{"compound": "ordered Zr0.25Ti0.75WSi2", "space_group": "#6", "method": "GGA-PBE", "magnetic moment per atom [Bohr magnetons per atom]": 0.01}